Ru(PhEt)(chd) adsorbed on Ru(0001) precovered with 1.3 PhEt per nm², 1.59 nm² cell, PhEt: ethylbenzene, chd: 1,3-cyclohexadiene by rev-vdW-DF2 -> nearest-neighbour C_ads–Ru_surf distance 2.21 Å, largest C-C bond length inside the adsorbate 1.54 Å, longest ruthenium-carbon bond length in the adsorbate 2.35 Å